B2 ScPt (space group Pm-3m) by DFT (r2SCAN) → root-mean-square displacement of Sc along one axis at 298 K 0.092 Å, root-mean-square displacement of Pt along one axis at 298 K 0.148 Å
NaYRuH6 (space group F-43m) by DFT (r2SCAN) → root-mean-square displacement of Na along one axis at 298 K 0.103 Å, root-mean-square displacement of Y along one axis at 298 K 0.075 Å, root-mean-square displacement of Ru along one axis at 298 K 0.067 Å, root-mean-square displacement of H along one axis at 298 K 0.153 Å
layered perovskite calcium pyroniobate (space group P2₁) by DFT (r2SCAN) → root-mean-square displacement of Ca along one axis at 298 K 0.089 Å, root-mean-square displacement of Nb along one axis at 298 K 0.062 Å, root-mean-square displacement of O along one axis at 298 K 0.085 Å
Co7O2(AsO6)(AsO4) (space group Imma) by r²SCAN+U → root-mean-square displacement of Co along one axis at 298 K 0.073 Å, root-mean-square displacement of As along one axis at 298 K 0.060 Å, root-mean-square displacement of O along one axis at 298 K 0.077 Å
Na₂Zn(SO₄)₂·4H₂O (space group P2₁/c) by DFT (r2SCAN) → root-mean-square displacement of Na along one axis at 298 K 0.128 Å, root-mean-square displacement of Zn along one axis at 298 K 0.107 Å, root-mean-square displacement of H along one axis at 298 K 0.175 Å, root-mean-square displacement of S along one axis at 298 K 0.097 Å, root-mean-square displacement of O along one axis at 298 K 0.127 Å
SrCa4Se5 (space group C2/m) by r²SCAN+rVV10 → root-mean-square displacement of Sr along one axis at 298 K 0.090 Å, root-mean-square displacement of Ca along one axis at 298 K 0.096 Å, root-mean-square displacement of Se along one axis at 298 K 0.090 Å
Cs₄KLiGa₂F₁₂ (space group R3̄m) by DFT (r2SCAN) → root-mean-square displacement of Cs along one axis at 298 K 0.138 Å, root-mean-square displacement of K along one axis at 298 K 0.112 Å, root-mean-square displacement of Li along one axis at 298 K 0.143 Å, root-mean-square displacement of Ga along one axis at 298 K 0.100 Å, root-mean-square displacement of F along one axis at 298 K 0.142 Å
MgMnAsO₆ (space group P3̄1c) by r²SCAN+U → root-mean-square displacement of Mg along one axis at 298 K 0.079 Å, root-mean-square displacement of Mn along one axis at 298 K 0.062 Å, root-mean-square displacement of As along one axis at 298 K 0.064 Å, root-mean-square displacement of O along one axis at 298 K 0.075 Å